formula, space group, case, method, remark, result, observed
rhombohedral VSc3O6, "R-3, no. 148", "neutral point defect Vac_O, O-rich", r²SCAN, -, defect formation energy 6.42 eV, -
tetragonal CdAg2SiTe4, "I-4, no. 82", -, HSE, -, calculated least direct gap 1.48 eV, -
monoclinic Nb2Ti3C4, "C2/m, no. 12", -, r²SCAN, -, net moment 0.00 μB/atom, -
tetragonal TiHf2N3(001) slab, "I4/mmm, no. 139", -, r²SCAN, -, adsorption energy of O by r2SCAN -0.743 eV, -
Ta2VC3, P-3m1, -, r²SCAN, -, net moment 0.00 μB/atom, -
rhombohedral NbZr3C2N2, "R-3m, no. 166", -, r²SCAN, -, bulk modulus 259 GPa, -
Gd3Pd6Al2, Im-3m, -, r²SCAN, another defect is cheaper, energy of the cheapest swap of two unlike atoms 1.20 eV, -
trigonal Sn2Sb2Te4S, "P-3m1, no. 164", -, HSE, -, calculated band gap 0.00 eV, -
triclinic Zr48Si15As, "P1, no. 1", -, r²SCAN, -, shear modulus 60 GPa; Young's modulus 153 GPa, -
monoclinic stannic sulfide, "P2_1/c, no. 14", -, rev-vdW-DF2, -, energy of formation -0.32 eV/atom, SnS2 (P-3m1): formation enthalpy = -167 kJ/mol (298 K)
cubic Ta6Ca4O19, "I23, no. 197", -, G0W0 from r2SCAN (with r2SCAN's spin-orbit coupling added), -, calculated least direct gap by G0W0 with spin-orbit coupling 4.78 eV; calculated excess of the least direct gap over the band gap by G0W0 with spin-orbit coupling 0.00 eV, -
Na2CuAs, Cmcm, -, GGA-PBEsol, -, bulk modulus 33 GPa, -
tetragonal Bi2La2Ca, "P4/mbm, no. 127", -, GGA-PBEsol, -, bulk modulus 50 GPa, -
orthorhombic Sn4Zn4Sr3, "Immm, no. 71", -, r2SCAN+rVV10, -, volume 26.0 Å³/atom, -
monoclinic CaBaI4, "P2/c, no. 13", -, HSE, -, calculated least direct gap 4.79 eV; calculated band gap with spin-orbit coupling 4.45 eV, -
rhombohedral ZrY3N4, "R-3m, no. 166", -, r2SCAN+rVV10, -, shear modulus 144 GPa; Young's modulus 347 GPa, -